## SiMe3(NMe2) adsorbed on bare GaP(110), coverage 0.80 per nm², intact
r2SCAN+rVV10 results
shortest bond from adsorbate N to surface Ga: 2.16 Å
largest Si-N bond length change, adsorbed minus free molecule: 0.104 Å
largest C-N bond length change, adsorbed minus free molecule: 0.038 Å
largest Si-C bond length change, adsorbed minus free molecule: -0.014 Å